Q: What does r2SCAN give for ZrNi4Sb (space group F-43m)?
A: The Zr magnetic moment is -0.09 μ_B, the Ni magnetic moment is 0.35 μ_B and the Sb magnetic moment is 0.04 μ_B.